## monolayer PbSnTe2 in the SnS structure, Sn and Te on top, Pb and Te at the bottom, optimized after seeding polar displacements
DFT (r2SCAN) results
remark: not checked against measurements
valence band maximum relative to the vacuum above: -4.563 eV
conduction band minimum relative to the vacuum above: -3.363 eV

## bilayer of HfSSe (S-Hf-Se from the bottom) on HfSSe (Se-Hf-S from the bottom) in AcB AcB stacking, stacking notation starts at the bottom, capitals mark anions
rev-vdW-DF2 with spin-orbit coupling results
remark: not checked against measurements
valence band maximum relative to the vacuum above (at Γ): -5.746 eV
share of the valence band maximum on layer 1 from the bottom: 50 %
share of the valence band maximum on layer 2 from the bottom: 50 %
conduction band minimum relative to the vacuum above (at M): -5.255 eV
share of the conduction band minimum on layer 1 from the bottom: 50 %
share of the conduction band minimum on layer 2 from the bottom: 50 %

## an antiparallel bilayer of H-WTe2 on GaS in AbbA CbC stacking, sites lettered from the bottom, anions in capitals, strained to a common lattice
rev-vdW-DF2 results
remark: not checked against measurements
valence band maximum relative to the vacuum above: -4.947 eV
conduction band minimum relative to the vacuum above: -3.945 eV

## MoSi2N4/MoSi2N4 bilayer at 0° twist in AbBcBbA BcCaCcB registry, biaxially strained by -4%, stacking written from the bottom layer up, anion sites capitalized
rev-vdW-DF2 with spin-orbit coupling results
remark: not checked against measurements
valence band maximum relative to the vacuum above (at K): -5.942 eV
share of the valence band maximum on layer 1 from the bottom: 100 %
share of the valence band maximum on layer 2 from the bottom: 0.00 %
conduction band minimum relative to the vacuum above (at K): -3.395 eV
share of the conduction band minimum on layer 1 from the bottom: 0.00 %
share of the conduction band minimum on layer 2 from the bottom: 100 %